hexagonal Cu1 Nb2 Zn3 (P6_3/mmc) by r2SCAN → lattice constant a 5.032 Å, lattice constant c 7.901 Å, density 8.540 g/cm³, mean distance to the nearest neighbour 2.604 Å, shortest distance between two atoms 2.466 Å
half-Heusler TiPtGe (F-43m), Co substituting for Ti, 1 in 8 by MGGAC → net spin moment of the cell 4.993 μB, largest spin moment on one atom 2.519 μB
W2Mo2GeSi7 (P4mm), neutral Ge-on-Mo antisite (next to 10 Si), 48-atom cell, from the pure elements by HSE06 (remark: doubtful: it includes the strain energy of another functional's geometry) → formation energy 6.8 eV
trigonal Co8 Nb2 Ta1 Ti1 (P3m1) by r2SCAN+rVV10 (remark: doubtful) → density of states within about 0.4 eV of the Fermi level 1.220 states/eV per atom, spin polarisation near the Fermi level -19.55 %, largest spin moment on one atom 1.748 μB
tetragonal Mo5 Nb1 W4 (P4/mmm) by HSE06 → theoretical band gap 0.0 eV
BaAgF5 (P-1), O substituting for F (site 2 of 5), 1 in 20 by HISS → theoretical widest gap near the Fermi level 4.053 eV, theoretical gap between filled and empty levels 4.053 eV, net spin moment of the cell 1 μB, largest spin moment on one atom 0.917 μB
trigonal Ba1 O6 Rh1 Ta1 (P312), (11-20) face, 5.3 Å film by PBEsol → largest spin moment on one atom 0.000 μB
trigonal C4 Nb1 Ta4 Ti3 (P3m1), W_Nb center, 1 in 4 by HSE12s → density of states within about 0.4 eV of the Fermi level 0.445 states/eV per atom
Al4 Co1 Ge2 Y2, film, in (001) orientation,, about 10 Å thick (on the ordered crystal's own axes) by AM05 (remark: doubtful) → density of states within about 0.2 eV of the Fermi level 0.612 states/eV per atom
LaCr2P2 (I4/mmm) by HSE06 (remark: doubtful: it includes the strain energy of another functional's geometry) → formation energy -0.7 eV/atom
ScZr4Cu (P4/mmm), (110) surface, 4.5 Å film by vdW-DF-cx → density of states within about 0.2 eV of the Fermi level 1.432 states/eV per atom
W (Im-3m) by HSE03 (remark: doubtful) → density of states within about 0.4 eV of the Fermi level 0.390 states/eV per atom
monoclinic ordered Sn0.4375Ge0.125Si0.4375 (P2), Sb_Sn center (site 4 of 5), 1 in 14 by LDA (remark: doubtful: it includes the strain energy of another functional's geometry) → substitution energy 0.6 eV
orthorhombic O3 Ti1 Zn1 (Cmc2_1), (010) face, 6.8 Å film by r2SCAN → ionization energy 6.6 eV
Mg2Sc2Ir4B (I4/mmm), Sn substituting for Mg, 1 in 8 by r2SCAN → lattice constant a 6.011 Å, lattice constant c 7.619 Å, mean distance from the doped site to its nearest neighbour 2.340 Å, change in volume per atom 0.873 %
monoclinic Al3 Ge2 Si1 Sr3 Zn6 (C2) by SevenNet-l3i5 (machine-learned potential) → transverse speed of sound in a polycrystal 2.012 km/s, elastic Debye temperature 245.8 K
tetragonal Ba1 Ca4 Zn1 (P4/mmm), (110) face, 8.1 Å film by HSE06 (remark: doubtful) → density of states within about 0.2 eV of the Fermi level 0.949 states/eV per atom
monoclinic As5 B1 Ga2 In2 (Cm), Te_As center (site 2 of 5), 1 in 15 by PBEsol → substitution energy 0.8 eV
Sc4InBiN2 (P-6m2), (11-20) surface, 8.2 Å film by r2SCAN+SOC → work function 3.4 eV
tetragonal Bi8 Cu3 La4 (P-4m2) by r2SCAN+SOC → density of states within about 0.4 eV of the Fermi level 0.358 states/eV per atom
Hf2 Se8 Ti1 Zr1, Cl_Se center (site 2 of 4) in a sheet, 1 in 16 by TASK → work function 4.8 eV
CaLa2HfO6 (R3) by r2SCAN0 → theoretical widest gap near the Fermi level 7.245 eV, theoretical gap between filled and empty levels 7.245 eV
tetragonal B2 C2 Sr1 (I4/mcm) by PBEsol → bulk modulus 134 GPa
monoclinic Ca1 Rb2 S4 Zn2 (C2/m), (010) face, 7.9 Å film by HSE06 → electron affinity 2.4 eV